crystal & system & theory & work function [eV] \\
\hline
TiPd & (010) film, about 11 Å thick (on the ordered crystal's own axes), with Pt for the outermost Pd & HSE06 & 4.17 \\